DFT results

crystal  system  method  remark  result
Rh(CH2CHCH2)(CO)2* dissociation to Rh(CH2CHCH)(CO)2* and H* on the Al/Rh-terminated RhAl(110) surface at a preadsorbed C2H5 coverage of 4.0 nm⁻²  periodic surface cell of 1.01 square nanometres  harmonic transition-state theory on optB88-vdW//rev-vdW-DF2  the same calculation in rev-vdW-DF2 missed its lab check on clean surfaces' barriers; the barrier may be too high, as the path starts above the reactants' lowest state; the layer rearranges into a higher form than its reference, and a lower one may exist; may be too fast, as any rise to the separated fragments isn't counted  log10 of the reactive uptake coefficient at 300 °C, excluding site blocking by the layer -0.5
reaction Ru(CH3)Cp(CO)2* → Ru(CH2)Cp(CO)2* + H* on Ru(0001) precovered with 10.1 O per nm²  periodic surface cell of 1.59 square nanometres  harmonic transition-state theory on r²SCAN+rVV10//rev-vdW-DF2  the same calculation in rev-vdW-DF2 missed its lab check on clean surfaces' barriers; any barrier to entering the layer is left out; may be too fast, as any rise to the separated fragments isn't counted  log10 of the reactive uptake coefficient at 300 °C, excluding site blocking by the layer -4.4
the reaction Rh(C2H4)2(Cp)* → Rh(C2H4)2* + (Cp)* on Rh(111) precovered with 5.1 H per nm²  1.57 nm² cell  harmonic transition-state theory on RPBE//rev-vdW-DF2  the path may rise further; any barrier to entering the layer is left out; only an estimate, as no saddle converged; may be too fast, as any rise to the separated fragments isn't counted  log10 of the reactive uptake coefficient at 300 °C, excluding site blocking by the layer -16.5
SiH2I2(ads) → SiH2I(ads) + I(ads) on Si-terminated CoSi2(111), PF3-precovered at 1.8 nm⁻²  periodic surface cell of 1.12 square nanometres  harmonic transition-state theory on optB88-vdW//rev-vdW-DF2  the same calculation in rev-vdW-DF2 missed its lab check on clean surfaces' barriers; any barrier to entering the layer is left out  log10 of the reactive uptake coefficient at 300 °C, excluding site blocking by the layer -3.3
IrCl(CO)3(a) → Ir(CO)3(a) + Cl(a) on the Ir(111) surface with a preadsorbed silicon density of 7.8 atoms/nm²  periodic surface cell of 1.03 square nanometres  harmonic transition-state theory on optB88-vdW//rev-vdW-DF2  the same calculation in rev-vdW-DF2 missed its lab check on clean surfaces' barriers; the surface itself rearranges; may be too fast, as any rise to the separated fragments isn't counted  log10 of the reaction probability per incident gas molecule at 300 °C 0.0
HCl dissociation (HCl* → Cl* + H*) on NiSi2(111), Si terminated, at a Cl precoverage of 5.2 per nm²  periodic surface cell of 1.15 square nanometres  harmonic transition-state theory on optB88-vdW//rev-vdW-DF2  the same calculation in rev-vdW-DF2 missed its lab check on clean surfaces' barriers; any barrier to entering the layer is left out  log10 of the reactive uptake coefficient at 300 °C, excluding site blocking by the layer -2.1
decomposition of adsorbed MoBr4 to adsorbed MoBr3 and adsorbed Br on silicon-terminated tetragonal MoSi2(112) with 6.5 preadsorbed bromine atoms per square nanometer  periodic surface cell of 1.24 square nanometres  harmonic transition-state theory on rev-vdW-DF2  this method missed its lab check on clean surfaces' barriers; the layer has a lower arrangement that the search missed; the saddle has no imaginary mode on a rigid slab; the surface itself rearranges; the layer rearranges into a higher form than its reference, and a lower one may exist; getting through the layer probably has a higher barrier; may be too fast, as any rise to the separated fragments isn't counted  log10 of the reactive uptake coefficient at 300 °C, excluding site blocking by the layer -16.0
CH3CH2OH(a) → CH3CHOH(a) + H(a) on the Mo(110) surface with a preadsorbed oxygen density of 10.7 atoms/nm²  periodic surface cell of 1.12 square nanometres  harmonic transition-state theory on RPBE//rev-vdW-DF2  the layer has a lower arrangement that the search missed; any barrier to entering the layer is left out  log10 of the reactive uptake coefficient at 300 °C, excluding site blocking by the layer -16.2
the reaction Al(C2H5)3* → Al(C2H5)2* + C2H5* on Al-terminated Al3Ti(110) precovered with 10.0 Cl per nm²  1.4 nm² cell  harmonic transition-state theory on rev-vdW-DF2  this method missed its lab check on clean surfaces' barriers; the layer has a lower arrangement that the search missed; the surface itself rearranges; may include a further rebuilding of the surface; no saddle was found on the path; may be too fast, as any rise to the separated fragments isn't counted  log10 of the reactive uptake coefficient at 300 °C, excluding site blocking by the layer -2.7
the reaction Si2Cl6* → SiCl2SiCl3* + Cl* on Si-terminated C54-TiSi2(111) precovered with 8.8 Br per nm²  1.36 nm² cell  harmonic transition-state theory on optB88-vdW//rev-vdW-DF2  the same calculation in rev-vdW-DF2 missed its lab check on clean surfaces' barriers; the layer has a lower arrangement that the search missed; the barrier may be too high, as the path starts above the reactants' lowest state; the surface itself rearranges; counts from the reactant's rearranged layer; the top may be too high, as its layer is in a higher form than the reactant's; the search may have missed a lower arrangement of the layer; may include a further rebuilding of the surface; the layer is metastable; the barrier may be too low, as DFT didn't follow the whole path; may be too fast, as any rise to the separated fragments isn't counted  log10 of the reactive uptake coefficient at 300 °C, excluding site blocking by the layer -26.8
the reaction Ni(CO)4* → Ni(CO)3* + CO* on Ni-terminated δ-Ni2Si(100) (axes b < a < c) precovered with 4.8 I per nm²  1.05 nm² cell  harmonic transition-state theory on r²SCAN+rVV10//rev-vdW-DF2  the same calculation in rev-vdW-DF2 missed its lab check on clean surfaces' barriers; the saddle has no imaginary mode on a rigid slab; the layer rearranges into a higher form than its reference, and a lower one may exist; may be too fast, as any rise to the separated fragments isn't counted  log10 of the reactive uptake coefficient at 300 °C, excluding site blocking by the layer 0.0
MoF6* → MoF5* + F* on I-precovered, Si-terminated Mo3Si(110) (5.2 I/nm²)  periodic surface cell of 1.35 square nanometres  harmonic transition-state theory on optB88-vdW//rev-vdW-DF2  the same calculation in rev-vdW-DF2 missed its lab check on clean surfaces' barriers; any barrier to entering the layer is left out; may be too fast, as any rise to the separated fragments isn't counted  log10 of the reactive uptake coefficient at 300 °C, excluding site blocking by the layer 0.0
the reaction AlH3(N(CH3)3)* → AlH2(N(CH3)3)* + H* on Al/Sc-terminated Al3Sc(111) precovered with 5.2 I per nm²  1.16 nm² cell  harmonic transition-state theory on RPBE//rev-vdW-DF2  may be too fast, as any rise to the separated fragments isn't counted  log10 of the reactive uptake coefficient at 300 °C, excluding site blocking by the layer -7.7
dissociation of adsorbed AlI3 into AlI2* and I* on the Al/Ir-terminated (110) surface of IrAl at an I precoverage of 4.9 nm⁻²  periodic surface cell of 1.02 square nanometres  harmonic transition-state theory on rev-vdW-DF2  this method missed its lab check on clean surfaces' barriers; any barrier to entering the layer is left out; may be too fast, as any rise to the separated fragments isn't counted  log10 of the reactive uptake coefficient at 300 °C, excluding site blocking by the layer -1.5
surface reaction SiHCl3* → SiHCl2* + Cl* over Si-terminated TaSi2(10-12) with a preadsorbed Cl density of 7.9 per nm²  periodic surface cell of 1.53 square nanometres  harmonic transition-state theory on r²SCAN+rVV10//rev-vdW-DF2  the same calculation in rev-vdW-DF2 missed its lab check on clean surfaces' barriers; the layer has a lower arrangement that the search missed; the surface itself rearranges; counts from the reactant's rearranged layer; the top may be too high, as its layer is in a higher form than the reactant's; may include a further rebuilding of the surface; may be too fast, as any rise to the separated fragments isn't counted  log10 of the reactive uptake coefficient at 300 °C, excluding site blocking by the layer -21.2
dissociation of adsorbed AlCl3 into AlCl2* and Cl* on the Al/Co-terminated (110) surface of CoAl at a Cl precoverage of 6.6 nm⁻²  periodic surface cell of 0.91 square nanometres  harmonic transition-state theory on rev-vdW-DF2  this method missed its lab check on clean surfaces' barriers; the saddle has no imaginary mode on a rigid slab; the layer rearranges into a higher form than its reference, and a lower one may exist; any barrier to entering the layer is left out; may be too fast, as any rise to the separated fragments isn't counted  log10 of the reactive uptake coefficient at 300 °C, excluding site blocking by the layer -3.0